Compound, System, Method, Remark, Optical transition level for charge 0 → +1 above EV of 4H-SiC [eV], E_relax after vertical transition (0 → +1) [eV], ΔQ between the relaxed geometries of charge states +1 and 0 [amu^½ Å]
hydrogen interstitial near the interface of nitrided SiO2 on polar 4H-SiC surfaces, "4.9 Å into the 4H-SiC from interface 1, the Si face, (0001), of 4H-SiC against nitrided SiO2, bonded to 1 C + 1 Si at charge +1, bonded to 2 Si at charge -1", hybrid DFT (HSE06), one site in one model; a metastable level; this method missed its lab check; includes rebonding, -0.22, 2.98, 4.2